Q: What does r2SCAN0 give for ice VIII (dihydrogen monoxide)?
A: The calculated direct band gap is 8.94 eV, the density is 1.58 g cm⁻³ and the ΔE vs. competing phases is 18 meV atom⁻¹.
Experimentally, it has a density of 1.49 g/cm³ (ice VIII, 110 K, data reduced to 1 atm). Experimentally, H2O (ice, P63/mmc) has an optical gap of 7.4 eV (ultraviolet absorption edge).